First-principles data

Formula, Symmetry, Case, Method, Birefringence Δn at 589 nm for a photon energy below the direct gap
Cs3SbS3, P213, "gap: HSE06, wavelength: 589, thickness: 500", "r2SCAN+rVV10 with independent particles and HSE06's gap, at 589 nm", 0.000